First-principles data

Calculations on Mn2Te3 in R-3c, no. 167 with LDA yield a magnetic moment per atom of 0.0 Bohr magnetons per atom.

Calculations on RuMn3N in C2, no. 5 with r²SCAN+rVV10 (remark: not the ground state) yield a magnetic moment per atom of 1.4 Bohr magnetons per atom.

Calculations on ScMn2SbO6 in Fm-3m, no. 225 with r2SCAN (remark: not the ground state) yield a magnetic moment per atom of 1.0 Bohr magnetons per atom.

Calculations on PtV2Nb2O9 in Cmc21, no. 36 with PBE+U yield a magnetic moment per atom of 0.0 Bohr magnetons per atom.

Calculations on Ba2FeTaO6 in P4/mmm, no. 123 with LDA+U yield a magnetic moment per atom of 0.5 Bohr magnetons per atom.

Calculations on CuMn2AsSe4 in Cm (+2% biaxial strain in the (001) plane) with PBEsol yield a magnetic moment per atom of 0.0 Bohr magnetons per atom.

With revPBE, we obtain for Fe4AsP in P4mm, no. 99 (-2.4% (001) biaxial strain) a magnetic moment per atom of 0.0 Bohr magnetons per atom.

Calculations on Na2Fe2C2O7 in P-31c, no. 163 with PBE+U yield a magnetic moment per atom of 0.6 Bohr magnetons per atom.